Simulation summary

formula	space group	system	method	remark	substitution energy [eV]
hexagonal Nb3Te4	No. 176	Mo-for-Nb substitution, 1-in-12 replacement	MACE-MPA-0 (machine-learned potential)	-	1.14
monoclinic NiCo2FeB4	No. 6	Al-for-B substitution (site 3 of 4), 1-in-16 replacement	PET-OMAD-S (machine-learned potential)	-	2.25
chalcopyrite copper gallium telluride	-	Pb-for-Ga substitution, 1-in-8 replacement	PBEsol+D3	doubtful: it includes the strain energy of another functional's geometry	1.10
trigonal GaIn5Se3S3	No. 156	Pb-for-Ga substitution, 1-in-4 replacement	HSE06+D3(BJ)	doubtful: it includes the strain energy of another functional's geometry	1.77